formula; system; method; remark; energy relative to the polar Pca21 phase [meV per formula unit]
tetragonal (P42/nmc) ZrO2 with Al on 6.25% of the cation sites, Ce on 3.12% of the cation sites and compensating vacancies on 1.56% of the O sites; stress-free, one quasi-random Zr29Al2CeO63 cell; PBEsol; the same calculation in r2SCAN+rVV10 missed its lab check; -25.6